According to r2SCAN, hexagonal Ta3C2 [#194] has a ΔE_f of -0.65 eV per atom.